DFT results

Sc4AlN5 [I4/m], neutral Sc vacancy, 30-atom cell by r²SCAN (remark: doubtful: the moment doesn't fit the electron count, so bands are partly filled on this k-mesh) -> cell spin magnetic moment 1.233 μ_B, largest on-site spin moment 0.325 μ_B